Q: What does r²SCAN give for MgTiPdIn [P4mm] (keeping the MgTiCuIn lattice)?
A: The calculated E_gap is 0.00 eV.

Task: estimate the HSE result for Bi2GeS [I-42d].
Answer: calculated E_gap 0.00 eV

Task: estimate the HSE result for rhombohedral perovskite potassium metaniobate (uniaxial strain ∥ [11-20]: +3%).
Answer: calculated E_gap 3.60 eV

Q: What does GGA-PBEsol give for MnSnF6 [Fm-3m] (remark: not the ground state; doubtful: two programs disagree under PBEsol)?
A: The calculated E_gap is 0.79 eV.